Computed values

We ran r2SCAN+U on the barium manganese hafnium oxide Ba3Mn2HfO9 [P63/mmc, no. 194] and found that its Hf quadrupolar coupling magnitude is 351 MHz and its maximum hafnium nuclear quadrupole resonance (NQR) frequency is 75.2 MHz.